First-principles data

| Compound | Space group | Functional | per-atom electron population of the occupied H(1s) states | Occupied H 1s band center relative to the valence band maximum [eV] | per-atom electron population of the occupied F(2p) states | Occupied F 2p band center relative to the valence band maximum [eV] |
|---|---|---|---|---|---|---|
| C18H13AuFP | P-1 | r2SCAN+rVV10 | 0.7 | -5.98 | 5.3 | -5.82 |